First-principles data

When face-centered cubic Au (ε_[110] = +2.4%, uniaxial) is calculated with DFT-HSE06, the DOS near E_F (about ±0.2 eV) is 0.230 states/eV per atom and the ⟨v_F⟩ is 16.64 10⁵ m/s. We ran SCAN on CaAg₂Ge₂ (I4/mmm, #139) (+1.5% equibiaxial strain in (001)) and found that its DOS near E_F (about ±0.2 eV) is 0.287 states/eV per atom. We ran DFT-PBEsol on Am₂O₂BrCl (P4mm, #99) (remark: doubtful) and found that its DOS near E_F (about ±0.2 eV) is 1.662 states/eV per atom and its electron spin polarization in an energy window around E_F is 100 %. We ran DFT-PBEsol on Mn₄CoPtNi₄ (P4/m, #83) (+1% equibiaxial strain in (001)) (remark: not the ground state) and found that its DOS near E_F (about ±0.2 eV) is 1.004 states/eV per atom, its electron spin polarization in an energy window around E_F is 31.40 %, its largest single-site spin moment (m_max) is 3.022 μ_B, its strain energy per atom is 1.661 meV per atom and its direction-averaged in-plane stress σ_ip (positive for tension) is 2.055 GPa. When Nb₃P₄ (Immm, #71) is calculated with vdW-DF, the DOS near E_F (about ±0.2 eV) is 0.490 states/eV per atom. We ran BEEF-vdW on W4Ni3 (P6/mmm) and found that its DOS near E_F (about ±0.2 eV) is 1.218 states/eV per atom. When HfNbS₄ (P2/m, #10) is calculated with r2SCAN+D3(BJ), the DOS near E_F (about ±0.2 eV) is 0.398 states/eV per atom. When Ti2Mo2CN (Imm2) is calculated with DFT-PBEsol, the DOS near E_F (about ±0.2 eV) is 0.838 states/eV per atom.